Calculated properties

Compound & Space group & System & Theory & Remark & Result \\
\hline
sphalerite SeZn & - & Ge(Zn) center, total magnetic moment 0 μB for q = +2 and 1 μB for q = +1 & HSE & such energies were too low in their lab check & Eem for electron capture at q = +2 (vertical, if radiative) 0.71 eV; vertical excitation energy from the defect level to the CBM, initial charge state +1 1.85 eV; vertical emission energy for radiative hole capture at charge state +1 0.57 eV; vertical photoionization energy for hole emission from charge state +2 1.71 eV \\
alpha-quartz O2Si & - & (Ge(Si)–Vac(O)) defect complex, total magnetic moment 0 μB for q = +2 and 1 μB for q = +1 & DD-r²SCAN & one charge is never the lowest (negative U); an unsure charge correction; such values missed their lab check & Eem for electron capture at q = +2 (vertical, if radiative) 3.34 eV; vertical excitation energy from the defect level to the CBM, initial charge state +1 9.04 eV; vertical emission energy for radiative hole capture at charge state +1 1.54 eV; vertical photoionization energy for hole emission from charge state +2 7.24 eV \\
monoclinic ZrO2 & P21/c & Tc on Zr's site, net spin 2 μB at charge -3 and 1 μB at charge -4, in a metastable form at charge -4 & HISS & one charge is never the lowest (negative U); the spin is unsure; a lower electronic state was found; one charge would lose its carrier to a band; the host also self-traps holes; such values missed their lab check & vertical emission energy for radiative hole capture at charge state -4 4.78 eV \\
wurtzite AlN & P6_3mc, No. 186 & (Sc(Al)–Vac(Al)) defect complex, total magnetic moment 3 μB for q = 0 and 2 μB for q = -1 & HISS & the spin is unsure; such values missed their lab check & Eem for electron capture at q = 0 (vertical, if radiative) 3.46 eV; vertical excitation energy from the defect level to the CBM, initial charge state -1 5.16 eV; vertical emission energy for radiative hole capture at charge state -1 1.46 eV; vertical photoionization energy for hole emission from charge state 0 3.16 eV \\
hexagonal GaN & - & (F(N)–Sc(Ga)) defect complex, total magnetic moment 1 μB for q = +1 and 0 μB for q = 0 & HISS & one charge is never the lowest (negative U); it has rearranged away from the named sites; such values missed their lab check & Eem for electron capture at q = +1 (vertical, if radiative) 0.08 eV; vertical excitation energy from the defect level to the CBM, initial charge state 0 2.28 eV; vertical emission energy for radiative hole capture at charge state 0 1.78 eV; vertical photoionization energy for hole emission from charge state +1 3.98 eV \\
4H-CSi & - & (B(Si)–Mg(Si)) defect complex, Si_k–Si_k site pair, M(q = 0) = 3 μ_B, M(q = -1) = 2 μ_B, with the q = -1 state metastable & HISS & the spin is unsure; such values missed their lab check & Eem for electron capture at q = 0 (vertical, if radiative) 2.41 eV; vertical excitation energy from the defect level to the CBM, initial charge state -1 3.18 eV; vertical emission energy for radiative hole capture at charge state -1 0.50 eV; vertical photoionization energy for hole emission from charge state 0 1.27 eV \\
monoclinic HfO2 & - & (Si(Hf)–W(Hf)) defect complex, spin magnetic moments of 2 and 1 μB in charge states -2 and -3, respectively, metastable in charge state -2 & HISS & the pair isn't bound at some charges; the host also self-traps holes; such values missed their lab check & vertical emission energy for radiative hole capture at charge state -3 5.26 eV \\
HfO4Zr & Pc, No. 7 & (La(Zr)–Vac(O)) defect complex, O site, 1 Hf + 2 Zr neighbours at a mean 2.11 Å, net moment 1 μB at charge 0 and 0 μB at charge -1 & HISS & such values missed their lab check & Eem for electron capture at q = 0 (vertical, if radiative) 0.39 eV; vertical excitation energy from the defect level to the CBM, initial charge state -1 2.18 eV \\
zincblende AsGa & F-43m, No. 216 & (Si(As)–Vac(Ga)) defect complex, total magnetic moment 1 μB for q = -1 and 0 μB for q = -2 & HSE & one charge is never the lowest (negative U); such energies were too low in their lab check & Eem for electron capture at q = -1 (vertical, if radiative) 0.79 eV; vertical excitation energy from the defect level to the CBM, initial charge state -2 1.02 eV; vertical emission energy for radiative hole capture at charge state -2 0.33 eV; vertical photoionization energy for hole emission from charge state -1 0.56 eV \\
monoclinic Ga2O3 & - & (Ca(Ga)–Vac(O)) defect complex, 6 O around the Ga site (mean 2.00 Å) and 3 Ga around the O site (mean 1.87 Å), M = 1 μ_B for charge 0, 0 μ_B for charge -1, charge 0 in its metastable form & DD-r²SCAN & one charge is never the lowest (negative U); such values missed their lab check & Eem for electron capture at q = 0 (vertical, if radiative) 0.93 eV; vertical excitation energy from the defect level to the CBM, initial charge state -1 3.95 eV \\
bixbyite In2O3 & Ia-3, No. 206 & Hg(In) center, In site with 6 O ligands, mean bond length 2.19 Å, net spin moment 0 μB when the charge is +1 and 1 μB when it is 0 & HSE & such energies were too low in their lab check & Eem for electron capture at q = +1 (vertical, if radiative) 0.69 eV; vertical excitation energy from the defect level to the CBM, initial charge state 0 2.55 eV \\
corundum (Al2O3) & - & Pt(Al) center, total magnetic moment 0 μB for q = +1 and 1 μB for q = 0 & HISS & such values missed their lab check & Eem for electron capture at q = +1 (vertical, if radiative) 3.02 eV; vertical excitation energy from the defect level to the CBM, initial charge state 0 6.56 eV; vertical emission energy for radiative hole capture at charge state 0 2.89 eV; vertical photoionization energy for hole emission from charge state +1 6.42 eV \\
cubic O3Y2 & Ia-3, No. 206 & Cu(Y) center, Y site, CN = 6 (O), d_avg = 2.28 Å, M = 1 μB (q = +1), 2 μB (q = 0), metastable at q = +1 & DD-r²SCAN & may be a broken-symmetry spin state; the host also self-traps holes; such values missed their lab check & vertical emission energy for radiative hole capture at charge state 0 0.16 eV; vertical photoionization energy for hole emission from charge state +1 2.47 eV \\
rutile O2Ti & - & Tc(Ti) center, total magnetic moment 3 μB for q = 0 and 2 μB for q = -1 & HSE & depends on the cell's size; the host also self-traps holes; such energies were too low in their lab check & vertical emission energy for radiative hole capture at charge state -1 2.04 eV \\
antiferrodistortive O3SrTi & - & Co(Ti) center, total magnetic moment 4 μB for q = -1 and 3 μB for q = -2 & DD-r²SCAN & depends on the cell's size; may include a distortion of the host itself; such values missed their lab check & Eem for electron capture at q = -1 (vertical, if radiative) 0.76 eV; vertical excitation energy from the defect level to the CBM, initial charge state -2 2.68 eV; vertical emission energy for radiative hole capture at charge state -2 1.07 eV; vertical photoionization energy for hole emission from charge state -1 2.99 eV \\
beta-N4Si3 & - & (C(Si)–Ti(Si)) defect complex, spin magnetic moments of 1 and 0 μB in charge states +1 and 0, respectively, metastable in charge state +1 & HSE & such energies were too low in their lab check & Eem for electron capture at q = +1 (vertical, if radiative) 4.87 eV; vertical photoionization energy for hole emission from charge state +1 0.90 eV \\
GaInO4Zn & P2/m, No. 10 & (Al(Zn)–Vac(Zn)) defect complex, cation-ordered cell, M = 1 μB at charge +2, M = 0 μB at charge +1 & r²SCAN & one charge is never the lowest (negative U); such energies were too low in their lab check & Eem for electron capture at q = +2 (vertical, if radiative) 0.40 eV; vertical photoionization energy for hole emission from charge state +2 1.39 eV \\
zinc-blende GaP & F-43m & vacancy of P, net spin 0 μB at charge +3 and 1 μB at charge +2 & DD-r²SCAN & one charge is never the lowest (negative U); such values missed their lab check & Eem for electron capture at q = +3 (vertical, if radiative) 1.76 eV; vertical photoionization energy for hole emission from charge state +3 0.60 eV \\